Simulation summary

compound	space group	case	theory	result
bixbyite In2O3	-	Mn replacing In (MnIn), charge 0, spin 2, on the In site with 6 O at a mean 2.19 Å, about C2 symmetry, nucleus: In with 6 O at 2.13 to 2.25 Å, 3.31 Å from the atom with the most spin, mean of 2 alike	HSE06 hybrid DFT	NQCC of ¹¹⁵In 108 MHz; electric field gradient asymmetry parameter 0.89; spin-up minus spin-down electron count in the atom's Voronoi cell 0.005 electrons; spin-up minus spin-down s occupation in the atom's PAW sphere 0.003 electrons; spin-up minus spin-down p occupation in the atom's PAW sphere 0.002 electrons
indium gallium zinc oxide (InGaZnO4)	No. 10	native O interstitial paired with Mg replacing Zn (O_i–Mg_Zn), Ga and Zn ordered in rows, charge +1, spin 1/2, about Cs symmetry, nucleus: In with 5 O at 2.07 to 2.20 Å, 2.59 Å from the atom with the most spin	r2SCAN on HSE06 geometries	NQCC of ¹¹⁵In 190 MHz; spin-up minus spin-down electron count in the atom's Voronoi cell -0.002 electrons